Calculated properties

| crystal | space group | case | theory | remark | ballistic conductance per width (Fermi level shifted by -0.2 eV) [G₀/nm] | ballistic conductance per width (Fermi level shifted by -0.1 eV) [G₀/nm] | ballistic conductance per width (Fermi level shifted by +0.1 eV) [G₀/nm] | ballistic conductance per width (Fermi level shifted by +0.2 eV) [G₀/nm] |
|---|---|---|---|---|---|---|---|---|
| tantalum nitride (Ta2N) | P-3m1, no. 164 | freestanding 2.94-nm-thick (0001)-oriented thin film, 18 atomic layers thick, terminated on each side by Ta 1.26 Å above the next N plane before relaxation, current in the [11-20] direction at 300 K | DFT-r2SCAN | not checked against measurements | 19.4 | 19.4 | 21.4 | 22.3 |
| tantalum silicide (Ta2Si) | I4/mcm, no. 140 | freestanding 0.72-nm-thick (100)-oriented thin film, 7-atomic-layer slab, Si termination on both surfaces, 300 K, current ∥ [010] | DFT-r2SCAN | not checked against measurements | 3.63 | 4.24 | 4.00 | 3.70 |